Computed values

| Crystal | Symmetry | Case | Functional | Remark | Activation energy for Zr-vacancy-mediated diffusion at equilibrium under Zr-rich conditions, referenced to the most stable site [eV] | Activation energy for N-vacancy-mediated diffusion at equilibrium under Zr-rich conditions, referenced to the most stable site [eV] | Activation energy for Zr-vacancy-mediated diffusion at equilibrium under N-rich conditions, referenced to the most stable site [eV] | Activation energy for N-vacancy-mediated diffusion at equilibrium under N-rich conditions, referenced to the most stable site [eV] |
|---|---|---|---|---|---|---|---|---|
| ZrN | Fm-3m | dissolved Sb, rich limits set by the pure elements or spontaneous vacancies, ignoring other compounds | PBEsol on r²SCAN geometries | the same calculation in r2SCAN missed its lab check | 7.35 | 3.03 | 3.99 | 11.56 |